First-principles data

Ir self-interstitial migration along the CsCl-type IrAl Σ3[1-10](112) STGB by DFT-r2SCAN (remark: not checked against measurements) → migration barrier in the easiest direction minus the bulk's, plus the segregation energy -2.05 eV
diffusion of the Si vacancy along the coincidence interface of tetragonal MoSi2(110) with Ta-terminated WC-type TaN(0001), coincidence-site match of 4:9 surface cells, θ = 0.1°, TaN strain 2.8%, 2.5% by DFT-r2SCAN (remark: this method missed its lab check; an idealized interface) → migration barrier in the easiest direction minus the bulk's, plus the segregation energy -0.77 eV
in-plane Rh-vacancy migration at the Σ3(112)[1-10] symmetric tilt GB in RhAl (CsCl type) by DFT-r2SCAN (remark: not checked against measurements) → migration barrier in the easiest direction minus the bulk's, plus the segregation energy -0.74 eV
diffusion of the Si self-interstitial along the coincidence interface of tetragonal WSi2(110) with N-terminated TiN(111), coincidence-site match of 4:9 surface cells, θ = 0.2°, TiN strain 1.2%, 0.4% by DFT-PBEsol (remark: the same calculation in r2SCAN missed its lab check; an idealized interface) → migration barrier in the easiest direction minus the bulk's, plus the segregation energy -5.36 eV